DFT results

Compound	System	Theory	Remark	Coverage-induced shift of the transition-state energy from its clean-surface value, both relative to the gas phase [eV]
H-H bond scission in adsorbed H2 to give 2 H* on Ru(0001) precovered by 11.8 O nm⁻²	1.02 nm² cell	RPBE//rev-vdW-DF2	it binds differently on the clean surface	0.74
elementary step N2H4* + F* ⟶ NH2NH* + HF* on F-precovered Mo(110) at 10.7 F per nm²	1.12 nm² cell	optB88-vdW//rev-vdW-DF2	the same calculation in rev-vdW-DF2 missed its lab check on clean surfaces' barriers; the layer has a lower arrangement that the search missed; the layer rearranges into a higher form than its reference, and a lower one may exist	0.27
the reaction O2* → 2 O* on Rh(111) precovered with 1.9 (Cp) per nm²	1.57 nm² cell	optB88-vdW//rev-vdW-DF2	the same calculation in rev-vdW-DF2 missed its lab check on clean surfaces' barriers; the clean surface's value is doubtful; the clean surface's cell may differ in width	-0.28
reaction Cu(hfac)2* → Cu(CF3C(O)CC(CF3)O)(hfac)* + H* on Al-terminated θ-CuAl2(001) precovered with 3.8 CH3 per nm²	1.83 nm² cell, hfac: hexafluoroacetylacetonate	r2SCAN+rVV10//rev-vdW-DF2	the same calculation in rev-vdW-DF2 missed its lab check on clean surfaces' barriers; the surface itself rearranges; the search may have missed a lower arrangement of the layer; it binds differently on the clean surface	0.27
reaction Ir(EtCp)(cod)* → Ir(EtCp)* + cod* on Ir(111) precovered with 5.0 O per nm²	1.61 nm² cell, cod: 1,5-cyclooctadiene	optB88-vdW//rev-vdW-DF2	the same calculation in rev-vdW-DF2 missed its lab check on clean surfaces' barriers; the barrier may be too high, as the path starts above the reactants' lowest state; DFT didn't follow the whole path; the clean surface's value is doubtful	-0.18